Simulation summary

According to HSE06 ΔSCF on r2SCAN geometries, the S-O pair (S_{O}–O_{i}) in β-gallium(III) oxide (C2/m) (charge 0, on the O site with 3 Ga at 1.84 to 1.94 Å, atom: Ga with 3 O at 1.81 to 1.82 Å and 1 S at 2.25 Å, 2.3 Å from the defect) (remark: such values missed their lab check, which had only other elements) has a ΔEB(Ga 2p) relative to the same site in the perfect lattice of 0.43 eV and a Ga 2p XPS chemical shift vs. the mean of all gallium sites in the defect-free crystal of 0.47 eV.
According to HSE06 ΔSCF on r2SCAN geometries, a substitutional W impurity at the Ga site (W_{Ga}) in IGZO (InGaZnO4) (P2/m) (Ga and Zn ordered in rows, charge +3, atom: Ga with 4 O at 1.83 to 1.93 Å, 3.3 Å from the defect) (remark: such values missed their lab check, which had only other elements) has a ΔEB(Ga 2p) relative to the perfect crystal of 1.31 eV.